Simulation summary

crystal  system  functional  greatest force pulling the SiCl back [eV/Å]  rise of the SiCl at the greatest force [Å]  angle of its flight from the normal (as the SiCl comes clear) [degrees]  kinetic energy of its lateral motion (as the SiCl comes clear) [eV]  kinetic energy of its rotation and vibration (as the SiCl comes clear) [eV]  kinetic energy of the slab (as the SiCl comes clear) [eV]
initially bare Si(100), with buckled dimers (p(2×2)), then modified (added Cl: 1.7 per nm²)  recoil ejection of SiCl from the surface, kick along the outward normal to the group SiCl as a whole, which has 3 Si-Si bonds to the surface and whose Si lies 1.93 Å below the highest atom, 1.18 nm² cell at 0 K, one trajectory after a recoil of 9.227 eV  r2SCAN molecular dynamics  4.54  1.09  28  0.16  0.54  1.05